Phosphorus-site carbon in BeGePAs (I2_12_12_1, #24) (1/16 substitution) was studied in r²SCAN+D3(BJ)-ATM (remark: doubtful), where its energy of substitution equals 2.5 eV. Within HSE06, nickel-site gold in intermetallic Hf2ZrNi (P4/mmm, #123) (1/8 substitution) is found to have an energy of substitution of -0.1 eV. Cd substituting for Zn in Sc4Pd2NiZn (R-3m) (1 in 4) was studied in MS-B86bl (remark: doubtful: it includes the strain energy of another functional's geometry), where its energy of substitution equals 0.3 eV. Palladium-site nickel in intermetallic Sc3Pd2Zn7 (C2/m, #12) (1/6 substitution) was studied in PET-OMat-S (machine-learned potential), where its energy of substitution equals 0.8 eV. Within PBEsol, zirconium-site hafnium in intermetallic Sc3Zr (P-6m2, #187) (1/9 substitution) is found to have an energy of substitution of 0.0 eV. Within HSE06, tin-site cadmium in strontium tin oxide (Sr2SnO4) (P4_2/ncm, #138) (1/4 substitution) (remark: doubtful: it includes the strain energy of another functional's geometry) is found to have an energy of substitution of 6.5 eV. Indium-site mercury in intermetallic Ca2Zn3In (Cm, #8) (1/4 substitution) was studied in BEEF-vdW (remark: doubtful: it includes the strain energy of another functional's geometry), where its energy of substitution equals 0.2 eV. F substituting for O (next to 4 La) in La2Ir2O7 (Fd-3m) (1 in 28) was studied in SevenNet-l3i5 (machine-learned potential), where its energy of substitution equals -0.7 eV. Within r²SCAN, niobium-site nickel in intermetallic NbAu2 (P6/mmm, #191) (1/9 substitution) (remark: doubtful) is found to have an energy of substitution of 1.7 eV. Copper-site zinc (next to 8 Cu) in intermetallic Pd3Cu4 (R-3, #148) (1/16 substitution) was studied in r²SCAN, where its energy of substitution equals -0.7 eV. Pd substituting for Ag in La4AgZn3 (P4/mmm) (1 in 4) was studied in WC (remark: doubtful: it includes the strain energy of another functional's geometry), where its energy of substitution equals -1.0 eV. Within r²SCAN, Lu substituting for Y in Y2Mo2O7 (Fd-3m) (1 in 8) is found to have an energy of substitution of 0.3 eV. Within r²SCAN, zinc-site cadmium in intermetallic SrZnGa (P6_3/mmc, #194) (1/8 substitution) is found to have an energy of substitution of 0.0 eV. Within LDA, P substituting for As in CaMgAsO4F (C2/c) (1 in 4) (remark: doubtful: it includes the strain energy of another functional's geometry) is found to have an energy of substitution of -4.1 eV. Within r²SCAN, indium-site gallium (4-fold site) in calcium manganese indium sulfide (CaMnIn4S8) (R3m, #160) (1/8 substitution) (remark: not the ground state) is found to have an energy of substitution of 0.5 eV. Bromine-site selenium (site 2 of 2) in RbK2SbBr6 (R3, #146) (1/18 substitution) was studied in r²SCAN+D3(BJ)-ATM (remark: doubtful: it includes the strain energy of another functional's geometry), where its energy of substitution equals 2.5 eV. Within r²SCAN, tin-site lead in intermetallic Nb6IrSn (Pm-3, #200) (1/4 substitution) is found to have an energy of substitution of 1.1 eV. Within LDA, oxygen-site sulfur (site 4 of 8) in calcium lanthanum titanium oxide (Ca3LaTi4O12) (Pm, #6) (1/24 substitution) (remark: doubtful: it includes the strain energy of another functional's geometry) is found to have an energy of substitution of 4.8 eV. Ge substituting for As in CaRu2As2 (I4/mmm) (1 in 10) was studied in r²SCAN, where its energy of substitution equals 0.2 eV. Within PET-OMAD-S (machine-learned potential), titanium-site molybdenum in intermetallic Ti2Ru (I4/mmm, #139) (1/18 substitution) is found to have an energy of substitution of 0.4 eV. Nb substituting for Cr (14-fold site) in Cr (Pm-3n) (1 in 32) was studied in PBEsol, where its energy of substitution equals 0.7 eV. Au substituting for Cu (site 2 of 3) in TiCu3Zn4 (P4/mmm) (1 in 12) was studied in r²SCAN, where its energy of substitution equals -0.4 eV. Indium-site tin in InAl4BAs6 (P3m1, #156) (1/4 substitution) was studied in MACE-MPA-0 (machine-learned potential), where its energy of substitution equals 0.3 eV. Zirconium-site hafnium in zirconium tantalum niobium nitride (ZrTa2NbN4) (P4mm, #99) (1/4 substitution) was studied in r²SCAN (remark: doubtful), where its energy of substitution equals 0.0 eV. Within HSE06, antimony-site tin in lanthanum gold gallium antimonide (La2Au4Ga3Sb) (P-4m2, #115) (1/4 substitution) is found to have an energy of substitution of -0.2 eV. Within r²SCAN, Hf substituting for Ta in TaRu3Al2 (P4/mmm) (1 in 4) (remark: doubtful) is found to have an energy of substitution of -0.2 eV. Sulfur-site nitrogen in HgCdSTe (R3m, #160) (1/7 substitution) was studied in PBEsol, where its energy of substitution equals 3.2 eV. Antimony-site germanium in Ga2AlPSb2 (Cm, #8) (1/10 substitution) was studied in PBEsol (remark: doubtful), where its energy of substitution equals 0.4 eV. Within optB88-vdW, platinum-site copper in intermetallic Ir3Pt (I4/mmm, #139) (1/8 substitution) (remark: doubtful: it includes the strain energy of another functional's geometry) is found to have an energy of substitution of 0.2 eV. Within r²SCAN+rVV10, iron-site cobalt (next to 1 Al and 13 Fe) in intermetallic Fe8Al (I4/mmm, #139) (1/24 substitution) (remark: doubtful: it includes the strain energy of another functional's geometry) is found to have an energy of substitution of -0.3 eV. Gallium-site cadmium in BaSbGaS4 (P2_1/m, #11) (1/4 substitution) was studied in HSE06 (remark: doubtful: it includes the strain energy of another functional's geometry), where its energy of substitution equals 2.7 eV. Within GAM, yttrium-site lanthanum (8-fold site) in intermetallic Y3Pd2Ga (P4/mmm, #123) (1/12 substitution) (remark: doubtful: it includes the strain energy of another functional's geometry) is found to have an energy of substitution of 0.3 eV.